Computed values

r²SCAN+rVV10 shifted to the HSE06 gap run on Cs2NbCl4F2 in I4/mmm, no. 139 finished: index of refraction at 589 nm for light polarized perpendicular to the c-axis = 1.74, refractive index along the c axis at 589 nm = 1.66
r²SCAN shifted to the HSE06 gap run on RaY2PdO5 in P4/mbm, no. 127 finished: index of refraction at 589 nm for light polarized perpendicular to the c-axis = 2.17, refractive index along the c axis at 589 nm = 2.28